Calculated properties

gaseous ZrCp(NH2)2, name: diamido(cyclopentadienyl)zirconium by binary-encounter-Bethe (BEB) theory on G0W0 levels//ωB97X-D3(BJ) (remark: not checked against measurements) => total electron-impact ionization cross section Q_ion(8 eV) 0.658 Å², total electron-impact ionization cross section Q_ion(10 eV) 1.68 Å², total electron-impact ionization cross section Q_ion(12 eV) 3.32 Å², total electron-impact ionization cross section Q_ion(15 eV) 6.24 Å², total electron-impact ionization cross section Q_ion(20 eV) 11.3 Å², total electron-impact ionization cross section Q_ion(30 eV) 18.0 Å²
gaseous Fe(CO)3(thf), name: tricarbonyl(tetrahydrofuran)iron by binary-encounter-Bethe (BEB) theory on G0W0 levels//ωB97X-D3(BJ) (remark: not checked against measurements) => total electron-impact ionization cross section Q_ion(8 eV) 0.259 Å², total electron-impact ionization cross section Q_ion(10 eV) 0.948 Å², total electron-impact ionization cross section Q_ion(12 eV) 1.62 Å², total electron-impact ionization cross section Q_ion(15 eV) 3.15 Å², total electron-impact ionization cross section Q_ion(20 eV) 8.01 Å², total electron-impact ionization cross section Q_ion(30 eV) 16.0 Å²
gaseous TaBr2, name: tantalum dibromide by binary-encounter-Bethe (BEB) theory on G0W0 levels//ωB97X-D3(BJ) (remark: not checked against measurements; a ground state's spin is unsure) => total electron-impact ionization cross section Q_ion(8 eV) 0.00702 Å², total electron-impact ionization cross section Q_ion(10 eV) 0.534 Å², total electron-impact ionization cross section Q_ion(12 eV) 1.49 Å², total electron-impact ionization cross section Q_ion(15 eV) 4.24 Å², total electron-impact ionization cross section Q_ion(20 eV) 7.89 Å², total electron-impact ionization cross section Q_ion(30 eV) 11.9 Å²
gaseous IrCp(NH3), name: ammine(cyclopentadienyl)iridium by binary-encounter-Bethe (BEB) theory on G0W0 levels//ωB97X-D3(BJ) (remark: not checked against measurements) => total electron-impact ionization cross section Q_ion(8 eV) 1.57 Å², total electron-impact ionization cross section Q_ion(10 eV) 3.78 Å², total electron-impact ionization cross section Q_ion(12 eV) 6.03 Å², total electron-impact ionization cross section Q_ion(15 eV) 9.47 Å², total electron-impact ionization cross section Q_ion(20 eV) 14.7 Å², total electron-impact ionization cross section Q_ion(30 eV) 21.6 Å²